Simulation summary

At the DFT-PBEsol level, Co2Cu3Al2 [R3m] shows an atomic volume of 12.0 Å³ per atom.

According to DFT-PBEsol, the (11-20) surface of InSnBr3 [R3c] (15.9 Å film) has an E_surf of 0.11 J m⁻².

According to DFT-HSE06, the (100) face of perovskite calcium metaplumbate (5.9-Å-thick slab) has a calculated energy gap of 2.35 eV.

According to vdW-DF2, a neutral lanthanum self-interstitial in La₄InGe [P2₁/m] (24-site supercell) has a mean density of states in a window of roughly ±0.4 eV centred on EF of 1.160 states/eV per atom.

According to DFT-PBEsol, Ta2TiNb3Mo10 [Amm2] has a ΔEf of -0.13 eV per atom.

According to rSCAN, Na₂PdCl₆ (sodium hexachloropalladate) [R3̄] (remark: doubtful: it includes the strain energy of another functional's geometry) has a ΔEf of -1.23 eV per atom.

At the r2SCAN+rVV10 level, a molybdenum substitutional on manganese in Sc₂MnGe₂ [P4/mbm] (on 1 of 6 sublattice sites) (remark: not the ground state) shows a mean density of states in a window of roughly ±0.4 eV centred on EF of 0.559 states/eV per atom, a spin polarization near EF of -1.90 %, a total magnetic moment per cell of 17 μB and a maximum site-projected spin moment of 3.922 μB.

According to PBEsol+DMFT, Li₃RuO₄ [P2/c] has a maximum PM-phase persistent d-shell moment of 2.302 μB and a largest unscreened (instantaneous) d-shell local moment of 2.624 μB.